Computed values

1. Sr<sub>2</sub>MgAl<sub>2</sub> [#71]: DFT (r2SCAN) reflectance (450 nm) 53 %, reflectance (550 nm) 62 %, reflectance (633 nm) 64 %, reflectance (650 nm) 65 %
2. Yb3Ni [Pnma]: DFT (r2SCAN) calculated band gap 0.0 eV
3. GdZnSbO [#129]: DFT (r2SCAN) sizes of spin moments (with spin-orbit coupling, Gd) 6.83 μB
4. ScAgZn2 [Fm-3m]: DFT (r2SCAN) (remark: metallic, and in good metals electrons carry most of the heat) electronic thermal conductivity by Wiedemann Franz at 300 K 33 W/(m K), bulk over shear modulus 2.32, longitudinal sound speed 4.58 km/s, transverse sound speed 2.40 km/s, mean sound speed 2.68 km/s, Debye temperature 314 K, minimum lattice thermal conductivity 0.81 W/(m K)
5. PdPtAg<sub>2</sub> [#194]: DFT (r2SCAN) shear modulus 53.3 GPa, Young's modulus 144 GPa, Poisson ratio 0.35, density 13.4 g/cm³, hydrostatic bulk modulus 162 GPa, universal anisotropy index 0.68
6. Rb<sub>5</sub>Se<sub>3</sub> [#87]: r2SCAN+rVV10 mean Bader basin volume (Rb) 28.8 Å³, mean Bader basin volume (Se) 45.5 Å³
7. WCr<sub>4</sub>Ir [#216]: DFT (r2SCAN) hydrostatic bulk modulus 270 GPa
8. LiGaHfBr<sub>6</sub> [#163]: r2SCAN+rVV10 mean Bader charge (Li) 0.91 e, mean Bader charge (Ga) 0.72 e, mean Bader charge (Hf) 2.32 e, mean Bader charge (Br) -0.66 e